Simulation summary

Q: What does HSE06 give for K2Mg2(SO4)3 (space group P213)?
A: The calculated E_gap is 7.69 eV.

Task: estimate the r2SCAN result for barium hafnium oxide (Ba4HfO6) (space group R-3c).
Answer: shear modulus G 40 GPa and elastic modulus 103 GPa

Q: What does r2SCAN give for Al5V5O20·H2O (space group P1)?
A: The crystal density is 1.96 g/cm^3, the energy relative to competing phases is 51 meV atom⁻¹ and the cohesive energy is 5.85 eV/atom.

In experiments on Sr(NO3)2 (Pa-3), the density is 2.986 g/cm³.
Task: estimate the r²SCAN+rVV10 result for Sr(NO3)2 (space group Pa-3).
Answer: crystal density 3.08 g/cm^3, energy relative to competing phases -354 meV atom⁻¹ and cohesive energy 4.41 eV/atom

Q: What does r2SCAN give for titanium tantalum sulfide (TiTaS) (space group P4/nmm)?
A: The mean atomic volume is 17.2 Å3/atom.

Task: estimate the r2SCAN result for the (101) surface plane of lithium carbide (Li2C2) (space group Immm).
Answer: surface energy 0.35 J/m^2

Q: What does HSE06 give for GdAgHg6Cd4Te4Se8 (space group P1)?
A: The calculated E_gap is 0.80 eV.

Task: estimate the r2SCAN result for aluminum rhodium oxide (Al3RhO6) (space group Pc).
Answer: ΔHf -2.66 eV/atom